Computed values

transition-state theory on r²SCAN+rVV10 (no better than guessing on published processes) predicts that the initial uptake of bis(cyclopentadienyl)dihydridomolybdenum with no inhibitor on pristine Mo(110) compared to a-SiO2 with a surface OH density of 4.1 per nm² (precursor at 10 Pa) (remark: this method missed its lab check on sticking probabilities; first steps on ideal surfaces, not a film's selectivity; one patch of a glass that a learned potential made; the limits are for a further step that takes 1 s or no time; the slab has a lower form; this approach missed its lab check on selectivity; uptake on Mo(110) may be too high; uptake on SiO2 may be too high) has a minimum log10 ratio of the uptake rate on Mo(110) to that on SiO2 at 150 °C of 0.0, a minimum log10 ratio of the uptake rate on Mo(110) to that on SiO2 at 250 °C of 4.7, an upper limit of log10 of the uptake rate on Mo(110) over that on SiO2 at 150 °C of 7.5 and an upper limit of log10 of the uptake rate on Mo(110) over that on SiO2 at 250 °C of 6.9.